Computed values

DFT (PBEsol) gives Li5AuCu4 in Cmmm, #65 (remark: without LO-TO splitting) a highest zone-center phonon of 455 cm⁻¹.